We ran DFT-HSE06 on O vacancy near the amorphous Al2O3/amorphous InGaZn4O7 interface (distance to interface 2 = 6.7 Å, in a-InGaZn4O7, nearest neighbors 1 × Ga, 1 × In, 1 × Zn) (remark: one site in one model; the glass itself may hold the carrier; not converged with the cell's size; a lower structure may be missing; this method missed its lab check) and found that its ε(+2/0) − E_VBM, a-InGaZn4O7 is 1.83 eV, its E_CBM(a-InGaZn4O7) − ε(+2/0) is 0.65 eV, its ε(+2/0) − E_VBM, a-Al2O3 is 2.12 eV and its E_CBM(a-Al2O3) − ε(+2/0) is 3.32 eV.

We ran HSE06 on r2SCAN geometries on an O vacancy holding two H (charge +1; as two H on metals; the missing O was bonded to 2 In, 1 Ga and 1 Zn; nearest metals In at 2.1 Å, Zn at 2.2 Å, Ga at 2.3 Å, In at 2.7 Å and Zn at 3.1 Å) in amorphous InGaZnO4 (remark: not checked against measurements; a learned potential made the glass; the structure isn't a minimum in HSE06; this form is never the stable one in HSE06) and found that its standard deviation of the complete electron paramagnetic resonance line shape from hyperfine coupling to indium, gallium and hydrogen nuclei is 25.8 mT, its RMS field spread σB of the whole In, Ga and H EPR hyperfine pattern about its center of gravity (largest single-nucleus contribution excluded) is 18.8 mT and its spin participation ratio (as a fraction of a cell of about 170 atoms) is 0.033.

When the breaking of the Si-O bond in a cluster model of SiO2, Si(OH)3-OSi(OH)3, on reaction with F⁻ in the aqueous phase (no further explicit waters, etchant at 1 mol/L, associative path) is calculated with ωB97M-V/SMD//B3LYP-D4 (remark: this method missed its lab check; with so few waters the separated reactants lie too high, so the etchant seems too reactive), the electronic energy ΔE of the prereaction complex referenced to the free reactants is -94.8 kJ mol⁻¹, the electronic energy ΔE of the first TS (formation of the silicon-fluorine bond) with the isolated reactants as zero is -77.8 kJ mol⁻¹, the ΔEel(separated reactants → intermediate adduct) is -103.0 kJ mol⁻¹, the ΔE(TS2, Si–O cleavage) relative to separated reactants is -58.5 kJ mol⁻¹ and the electronic energy of the exit-channel complex relative to the separated-reactant asymptote is -73.5 kJ mol⁻¹.

We ran r2SCAN with spin–orbit coupling on orthorhombic Pt2Al in No. 62 (DFT-r2SCAN optimised structure, b0 < a0 < c0) and found that its resistivity–mean free path product for transport along a, constant-λ approximation is 28.8 ×10⁻¹⁶ Ω m², its b-axis ρ₀λ figure of merit in the constant-mean-free-path approximation is 15.4 ×10⁻¹⁶ Ω m², its ρ₀λ product along c (constant mean free path approximation) is 12.6 ×10⁻¹⁶ Ω m² and its resistivity scaling figure of merit ρλ (constant-λ approximation, from orientation-averaged σ) is 16.8 ×10⁻¹⁶ Ω m².

When the reaction [C6H13S]* + MoO2Cl2 → Cl* + [C6H13S]MoO2Cl at a full inhibitor layer of hexanethiol (bound by HexSH + OH* → C6H13S* + H2O; 4.5 per nm²) on amorphous Al2O3 with 7.2 OH per nm² (1.11 nm² cell, gas at 10 Pa) is calculated with transition-state theory on HSE06-D3(BJ)//r2SCAN+rVV10 (remark: not checked against measurements; from a constrained structure, not a true saddle; one patch of a glass that a learned potential made; the slab has a lower form; with estimated vibrations), the Arrhenius activation energy Ea with the adsorbed state as initial state, T = 400 °C is 0.50 eV, the log10 of the surface reaction rate constant relative to the adsorbed state, k in s⁻¹, T = 400 °C is 9.5, the base-10 logarithm of the reverse rate coefficient in s⁻¹ at 400 °C is 10.8 and the log10 of the probability of reaction per gas-surface collision at 400 °C is -3.3.

When an O atom (in CO; bonded to C) of reacted CO (inserted into a surface Si-Si bond) on dimerized Si(100) (2×1) with a monolayer of H, one on each dimer atom (coverage = 0.85/nm2) is calculated with r2SCAN ΔSCF on r2SCAN+rVV10 geometries (remark: not checked against measurements; other products may be lower), the O 1s binding-energy shift excluding final-state relaxation, relative to O bound to C in gaseous CO is -2.35 eV.

When the reaction BHN(C(CH3)(NCH3))(CH3)* → Me-amd* + BH* on Ni(111) (Me-amd: N,N'-dimethylacetamidinate) is calculated with RPBE//rev-vdW-DF2, the reaction barrier measured from the adsorbed reactant is 1.09 eV.

When a C atom (bonded to N and 2 C; 4.2 Å above the adsorbate-free surface's top heavy atom) of intact adsorbed benzotriazole on bare, unpassivated (100) TiN (coverage = 0.86/nm2) is calculated with r2SCAN on r2SCAN+rVV10 geometries, the Bader charge on C in the ground state is 0.36 e.

We ran ωB97M-V/SMD//B3LYP-D4 on the aqueous cleavage of the Si-H bond of Si-H on the dimer of a nine-atom cage cut from Si(100) and capped with H (a cluster model of silicon) by HF2⁻ (3 additional explicit water molecules, 1 M etchant, associative mechanism) (remark: this method missed its lab check) and found that its ΔG‡(25 °C, largest rise from reactants or any earlier minimum) is 111.4 kJ mol⁻¹, its common logarithm of the transition-state theory (TST) rate per bond per second in 1 molar etchant at 25 °C is -6.7 and its log_10 of the second-order transition-state theory rate constant per bond in M⁻¹ s⁻¹ (25 °C, dilute limit) is -6.7.

As measured, SiC (4H, P63mc) has a defect level below the conduction band of 0.18 eV (for Cr, double acceptor, (-/2-) charge transition, quasicubic site, 51Cr implanted, DLTS) and a defect level below the conduction band of 0.15 eV (for Cr, double acceptor, (-/2-) charge transition, hexagonal site, 51Cr implanted, DLTS). When a substitutional Cr impurity at the Si site in 4H-silicon carbide (Si_k site, net magnetic moment 3 μB when the charge is -1 and 4 μB when it is -2) is calculated with DFT-r2SCAN (remark: one charge would lose its carrier to a band; this method missed its lab check), the ε(-2/-1) − Ev is 2.75 eV and the Ec − ε(-2/-1) is -0.14 eV.

We ran PBEsol ΔSCF on r2SCAN+rVV10 geometries on an F atom (bonded to Si, and to Mo of the surface; one of 3 alike) of intact adsorbed SiF4 on clean Mo(110) (coverage = 0.89/nm2) (remark: its lab check passed, but had no case like this; at best metastable, as a reacted form is lower) and found that its BE(F 1s) relative to the Fermi edge with single-line experimental calibration is 685.20 eV.

When a neutral Y atom interacting with a neutral Hg atom in vacuum (energetically lowest electronic state obtained) is calculated with scalar-relativistic r2SCAN, the E_HOMO at R = 2.4 Å is -3.35 eV, the E_HOMO at R = 2.6 Å is -3.60 eV, the E_HOMO at R = 2.8 Å is -3.52 eV and the E_HOMO at R = 3 Å is -3.44 eV.

When D024 HfPd3 (after r2SCAN structural relaxation) is calculated with PBEsol + Boltzmann transport with a constant mean free path (remark: the same calculation in r2SCAN missed its lab check; a component's sign depends on the scattering that is assumed), the ordinary low-field Hall coefficient RH for B ∥ a at 295 K (negative for electrons) is -2.84 ×10⁻¹⁰ m³/C, the low-field ordinary Hall coefficient RH at 295 K for B ∥ c is 18.1 ×10⁻¹⁰ m³/C and the directional mean of the ordinary Hall coefficient for ωcτ ≪ 1 at 295 K (RH < 0 for electrons) is 4.15 ×10⁻¹⁰ m³/C.

We ran LAK ΔSCF on r2SCAN geometries on an In atom (with a share of the trapped electrons; neighbours O at 2.08, 2.22, 2.26 and 2.29 Å; nearest metal In at 2.88 Å; 1.91 Å from the defect) at an O vacancy (charge 0; the missing O was bonded to 3 In and 1 Ga; nearest metals In at 1.9 Å, In at 2.2 Å, In at 2.5 Å, Ga at 3.1 Å and Ga at 3.5 Å) in a-In-Ga-O (cation ratio In:Ga = 3:1) (remark: not checked against measurements; a learned potential made the glass; it may ionize in a larger cell; includes a lasting rearrangement of the glass) and found that its In 3d chemical shift in binding energy, referenced to the average of all In sites in the defect-free film is -0.57 eV.

When the breaking of the B–F bond in aqueous [B(OH)3-F]⁻ by the OH⁻ ion (dissociative route in 1 M etchant with 3 extra explicit solvent waters) is calculated with PBE0-D3(BJ)/SMD//B3LYP-D4 (remark: this method missed its lab check; continuum solvation is poor at so high a charge), the Gibbs free energy of the reactant complex relative to the separated reactants at 25 °C is 35.8 kJ mol⁻¹, the Gibbs energy of the first transition state relative to the separated reactants (B-F breaks, 25 °C) is 51.9 kJ/mol, the free energy of the bond-cleaved intermediate (no replacement group bound) with respect to the isolated reactants at 25 °C is 14.4 kJ mol⁻¹, the Gibbs energy change from the separated reactants to transition state 2 (formation of the B–O bond accompanied by hydrogen transfer) at 25 °C is 56.2 kJ mol⁻¹ and the Gibbs energy ΔG of the post-reactive complex relative to the reactants at infinite separation (25 °C) is 2.8 kJ mol⁻¹.

When the O atom (of those within 4 Å) whose 1s level changes most at an O vacancy (charge 0) in a-In–Ga–Zn–O with cation ratio In:Ga:Zn = 2:1:1 is calculated with LAK ΔSCF on r2SCAN geometries (remark: not checked against measurements; a learned potential made the glass; some sites may ionize in a larger cell; some sites include a lasting rearrangement of the glass), the O 1s core-level shift (CLS) averaged over 27 sites and referenced to the mean O binding energy in the defect-free film is -0.09 eV, the minimum ΔEB(O 1s) over 27 sites, referenced to the mean for O in the defect-free film is -0.75 eV, the Eb(O 1s, highest of 27 sites) − Eb(O 1s, defect-free film mean) is 0.46 eV, the dispersion (1 s.d.) of oxygen 1s core-level shifts among 27 sites is 0.34 eV, the chemical shift of the O 1s binding energy with respect to its average in the defect-free film, averaged over the 4 O atoms bound to 2 In and 1 Ga is -0.12 eV and the avg. ΔBE(O 1s) (5 sites bonded to 2 In + 1 Ga + 1 Zn, vs. mean O BE of the defect-free film) is 0.07 eV.

We ran r2SCAN-D4//ωB97X-D3(BJ) on Nb(SiH3)F3⁻ formation by electron attachment to gas-phase Nb(SiH3)F4 with loss of a neutral fluorine atom (remark: not checked against measurements) and found that its thermochemical threshold at 0 K is 3.74 eV.

We ran ωB97M-V//ωB97X-D3(BJ) on the gas-phase dissociative ionization e⁻ + GaMe2 → GaMe⁺ + CH3 + 2 e⁻ (remark: not checked against measurements) and found that its thermochemical threshold at 0 K is 9.18 eV.

We ran transition-state theory on HSE06-D3(BJ)//r2SCAN+rVV10 on the reaction Ru(chd)(CO)3 → Ru(chd)(CO)2* + CO (Ru(chd)(CO)3 = tricarbonyl(1,3-cyclohexadiene)ruthenium) on amorphous Ta2O5 with 4.7 OH per 100 Å² of surface (10 Pa gas pressure, 1.27 nm² cell) (remark: r2SCAN+rVV10 missed its lab check on sticking probabilities; a lower path may exist; one patch of a glass that a learned potential made; the slab has a lower form) and found that its Arrhenius activation energy Ea with the adsorbed state as initial state, T = 250 °C is 1.64 eV, its log10 of the surface reaction rate constant relative to the adsorbed state, k in s⁻¹, T = 250 °C is -2.8, its base-10 logarithm of the reverse rate coefficient in s⁻¹ at 250 °C is 9.4 and its log10 of the probability of reaction per gas-surface collision at 250 °C is -9.7.

When RuO(PhEt) adsorbed on Ru(10-11) (PhEt: ethylbenzene) is calculated with RPBE//rev-vdW-DF2 (remark: the same calculation in rev-vdW-DF2 missed its lab check), the reaction energy to form it from solid ruthenium and gaseous CH4, H2O and H2 is 8.92 eV.

When a two-layer vdW heterostructure stacked AbA CaC with WSe2 beneath H-MoSTe (S-Mo-Te from the bottom) (stacking sequence read from the bottom up, capital letters denote anions, lattice-matched by strain) is calculated with HSE06 on r2SCAN+rVV10 geometries (remark: not checked against measurements), the E_VBM(Γ) − E_vac (top side) is -3.873 eV, the VBM weight on layer 1 from the bottom is 70 %, the VBM weight on layer 2 from the bottom is 30 %, the conduction band edge at a fraction 0.56 of the path from Γ to K with respect to the vacuum level above the slab is -3.127 eV, the layer-resolved CBM weight (layer 1, numbered bottom to top) is 1 % and the layer-resolved CBM weight (layer 2, numbered bottom to top) is 99 %.

When t-phase HfO2 (space group P42/nmc) with 12.5 cation% Te (cell and ions relaxed to zero stress, single Hf28Te4O64 SQS cell) is calculated with DFT-HSE06 (remark: not checked against measurements; the tetragonal cell is distorted, and is tetragonal only on average), the shortest edge length of the pseudo-cubic unit cell is 5.108 angstrom, the intermediate pseudocubic lattice parameter is 5.166 angstrom and the maximum pseudocubic lattice parameter is 5.298 angstrom.

When SiCl4/F-covered AlN(0001), 3 F per 4 top Al (coverage 1.00 per nm², reacted: split into SiCl3 (on F) and Cl (on Al), 1 Si-Cl bond opened) is calculated with rev-vdW-DF2//r2SCAN+rVV10 (remark: not checked against measurements; the slab has an unscreened polarization field; other products may be lower), the energy change on reactive adsorption of the gas-phase molecule (negative if exothermic) is -1.31 eV.

When the reaction Si3H8(g) + H* → SiH3* + Si2H6(g) (exchange with a surface group; the molecule's Si atom gives one of its own H atoms to the leaving group, and takes the surface's) at a surface Ge atom on hydrogen-covered germanium (001) 2×1 surface (slab model with a 2.56 nm² lateral cell) is calculated with HSE06-D3(BJ)//r2SCAN+rVV10 (remark: not checked against measurements), the adsorption energy of the reactant before it reacts (negative values mean binding) is -0.69 eV, the reaction energy with both reactants and products at infinite separation is -0.44 eV, the E(adsorbed products) − E(separated reactants), before desorption is -0.86 eV and the product desorption energy is 0.42 eV.

When Sc-doped polar orthorhombic HfO2 (Pca2₁) with Sc on 6.25% of cation sites and charge-compensating vacancies on 1.56% of O sites ((111) film, 0% biaxial strain, one Hf30Sc2O63 SQS) is calculated with r2SCAN+rVV10 (remark: not checked against measurements), the lattice parameter a is 5.221 angstrom, the cell length b is 5.015 angstrom and the c lattice parameter is 5.063 angstrom.

When an interstitial Mo atom in monoclinic ordered Sc0.125Al0.875N in No. 8 (atomically ordered alloy) is calculated with DFT-HSE06, the nearest-neighbor Mo-N distance (charge state +5) is 1.80 angstrom, the nearest-neighbor Mo-N distance (charge state +4) is 1.79 angstrom, the nearest-neighbor Mo-N distance (charge state +3) is 2.11 angstrom, the nearest-neighbor Mo-N distance (charge state +2) is 2.14 angstrom, the nearest-neighbor Mo-N distance (charge state +1) is 2.26 angstrom and the nearest-neighbor Mo-N distance (charge state 0) is 2.20 angstrom.

We ran scalar-relativistic CCSD(T) on an isolated pair of neutral Br and In atoms (lowest electronic state found, head-on collision, by centre-of-mass energy) (remark: not checked against measurements) and found that its r_min at 1000 eV is 0.668 angstrom and its r_min at 3000 eV is 0.4718 angstrom.

We ran DFT-r2SCAN on Li on Ga's site in wurtzite GaN in P63mc (remark: the spin is unsure) and found that its no. of unpaired electrons for defect charge 0 is 2, its no. of unpaired electrons for defect charge -1 is 1 and its no. of unpaired electrons for defect charge -2 is 0.0.

We ran r2SCAN+rVV10 on one CO2 molecule in compacted SiO2 glass (one supercell's bottleneck, ring window of 9 Si + 9 O atoms, centered 1.87 Å from the nearest atom of the guest-free host, minimum contact distance d(O–O) = 2.25 Å) (remark: the glass is a bond-switching model) and found that its hop length d over the migration barrier is 2.7 angstrom, its maximum net displacement of a glass atom in the jump over the barrier is 0.6 angstrom, its diffusion barrier of that individual hop from its less stable site, with coarser settings is 0.62 eV and its ΔE‡ for that one hop from the deeper to the shallower site (coarser settings) is 1.88 eV.

We ran DFT-PBEsol on the Σ53 (6-41)[11-2] symmetric tilt grain boundary in fcc Rh (remark: the same calculation in r2SCAN missed its lab check) and found that its excess energy of the grain boundary per unit area is 1.638 J/m2.

When gaseous Zn(CH2SiMe3)Cl (name: chloro(trimethylsilylmethyl)zinc) is calculated with ωB97M-V without VV10//ωB97X-D3(BJ) (remark: not checked against measurements), the rotationally averaged electronic polarisability in the static limit is 17.0 Å3.

We ran HSE06 (partly with r2SCAN force constants) + T-matrix and Boltzmann transport on a substitutional Ge impurity at the Ga site in 3C-gallium phosphide (q = +1, defect density 1×10²⁰ cm⁻³, without phonon-carrier scattering) (remark: the same calculation in r2SCAN missed its lab check on dopants that give free carriers) and found that its κ_lat at 300 K with the defects modeled as pure mass disorder is 114 W m-1 K-1.